DFT results

## hexagonal cobalt (P6/mmm, hexagonal)
DFT (PBEsol) results
remark: doubtful
E_MCA/V (easy axis positive): -2.172 MJ/m³
measured: Co (P63/mmc): magnetic anisotropy constant = 0.45 MJ/m³ (300 K)